Crystal	Space group	System	Method	Atomic volume [Å³ per atom]
ZnCu$_2$GeS$_2$Te$_2$	C2	+1.2% biaxial strain in the (001) plane	PBEsol+D3(BJ)	21.8
HfIrAg	Cmcm	-	HISS	17.6